Computed values

| Crystal | Space group | Case | Theory | Remark | Result |
|---|---|---|---|---|---|
| La2Cu3Ge | Fmmm | - | vdW-DF3-opt2 | - | electronic DOS in a window of about ±0.4 eV centered on the Fermi energy 0.683 states/eV per atom |
| Nb2Mn3Ge | P63/mmc | Bi substituting for Ge, 25% Bi | r²SCAN | - | electronic DOS in a window of about ±0.4 eV centered on the Fermi energy 0.831 states/eV per atom; spin polarization near E_F -5.13 %; net magnetic moment of the simulation cell (spin only) 20.45 Bohr magnetons; maximum local spin moment 2.315 Bohr magnetons |
| Li2BaSrSb2 | P-3m1 | - | r2SCAN+D3(BJ)-ATM | - | calculated bandgap 1.0 eV |
| stannite Cu2CdGeSe4 | - | Sn_Ge, substitution level 1/8 | r²SCAN | - | unit cell dimension a 5.782 angstrom; unit-cell parameter c 11.14 angstrom; average bond length at the dopant site (4 nearest neighbors) 2.563 angstrom; relative variation of the volume per atom 0.805 % |
| VSiGe | P3112 | - | GGA-PBEsol | - | electronic DOS in a window of about ±0.4 eV centered on the Fermi energy 0.499 states/eV per atom; VSi2–VGe2 mixing energy (P6422 endmembers as reference) 31.24 meV atom⁻¹ |
| Y2CI2 | P-3m1 | 2D sheet, 3-layer | r2SCAN+rVV10 | - | E_vac − E_VBM 5.3 eV |
| FePt2Cu | Pmmm | Mn substituting for Fe, 1 in 8 | r²SCAN | - | ΔE_sub -0.9 eV |
| Zr3Mn3Ge2Si | P-62m | (10-10)-oriented surface, 5.7 Å thick | HSEsol | doubtful: it includes the strain energy of another functional's geometry | surface energy σ 2.4 J m-2 |
| Pd7AlGe2 | I4/mmm | - | SG4 | - | electronic DOS in a window of about ±0.4 eV centered on the Fermi energy 0.306 states/eV per atom |
| V4CrRh | P2/m | - | AM05 | - | electronic DOS in a window of about ±0.4 eV centered on the Fermi energy 0.783 states/eV per atom |
| In2GaP2Sb | Cm | Mg_In (next to 3 P and 1 Sb), substitution level 1/12 | PET-MAD-S 1.6 (machine-learned potential) | - | ΔE_sub -0.4 eV |
| Hf2TiSe4Te2 | C2/m | sheet, 2 layers | HSE06+D3(BJ) | - | vacuum work function 5.0 eV |
| Ca2GeS4 | Fddd | (001)-oriented surface, 7.5 Å thick | HSE | - | surface energy σ 0.4 J m-2 |
| Cu2InAlTe4 | I-42m | (100)-oriented surface, 12.2 Å thick | HISS | - | E_vac − E_VBM 5.2 eV |
| Zr5MnSb2 | I4/mcm | (101) surface, 12.2 Å film | MS-PBEl | doubtful | total magnetic moment per atom 0.1 μ_B/atom |
| RbNaMgO2 | C2/c | (001) surface, 6.9 Å film | r²SCAN | - | surface energy σ 0.8 J m-2 |
| MgLaAu4Zn2 | R-3m | (10-10)-oriented surface, 6.4 Å thick | r²SCAN | - | surface energy σ 1.0 J m-2 |
| IrCo3Si2 | Pmc21 | neutral Ir_Co (next to 4 Si), 24-site supercell, all Δμ = 0 relative to the elemental phases | r2SCAN+rVV10 | doubtful: it includes the strain energy of another functional's geometry | defect formation energy 0.0 eV |
| HfZrNb2Sn2 | I4mm | - | r2SCAN+SOC | doubtful: it includes the strain energy of another functional's geometry | formation enthalpy -0.4 eV/atom |
| ZrTiFe4Zn40 | F-43m | - | GGA-PBEsol | - | longitudinal sound speed in the polycrystalline material 5.111 km/s; polycrystalline shear wave velocity 2.901 km/s; Debye temperature Θ_D from the average sound velocity 400.7 K |
| YCuOSe | P4/nmm | (100)-oriented surface, 3.8 Å thick | r²SCAN | - | surface energy σ 0.7 J m-2 |
| CsCdBr3 | P63/mmc | neutral Cd vacancy, 30-atom cell, from the pure elements | r2SCAN+D3(BJ) | doubtful: it includes the strain energy of another functional's geometry | defect formation energy 5.0 eV |
| RhCu7 | Fm-3m | neutral Rh_Cu (next to 10 Cu and 2 Rh), calculated in a cell of 32 atoms | TM | - | electronic DOS in a window of about ±0.4 eV centered on the Fermi energy 0.508 states/eV per atom |
| Ca2Cu4AlGe3 | C222 | Fe_Cu (site 2 of 3), substitution level 1/12 | HSE | - | electronic DOS in a window of about ±0.4 eV centered on the Fermi energy 0.324 states/eV per atom; spin polarization near E_F -0.72 %; maximum local spin moment 3.246 Bohr magnetons |